Crystal  System  Theory  Remark  ¹¹⁵In quadrupolar coupling constant C_Q [MHz]
amorphous In-Ga-Zn oxide (In:Ga:Zn = 2:1:1)  In atom (bonded to 5 O; to 6 O without the defect; 3.61 Å from the defect) at interstitial H (charge -1; as H on metal; nearest metals Ga at 1.8 Å, In at 2.0 Å, Zn at 2.5 Å, In at 3.1 Å and Ga at 3.2 Å)  LAK on r2SCAN geometries  such values missed their lab check, which had only other elements; a learned potential made the glass; usually not the lowest form at this charge  114
amorphous In-Ga oxide (In:Ga = 1:1)  In atom (bonded to 6 O; 3.05 Å from the defect) at interstitial H (charge -1; as a hydroxyl; nearest metals Ga at 2.4 Å, Ga at 2.5 Å, Ga at 2.5 Å, Ga at 2.8 Å and In at 2.9 Å)  HSE06 on r2SCAN geometries  such values missed their lab check, which had only other elements; a learned potential made the glass; it may ionize in a larger cell; metals trap two of the electrons, and in HSE06 such forms are almost never as stable as charge +1; includes a lasting rearrangement of the glass  -268